Calculated properties

## Cu in Fm-3m, molybdenum as a solute on the (111) face, stepped (557) surface, no reconstruction, close-packed A steps separated by 12.4 Å terraces, one step-edge Cu replaced by Mo every 7.6 Å along the edge
PBEsol results
remark: converged only to about 0.04 eV
change in the work function from the clean surface's: -0.02 eV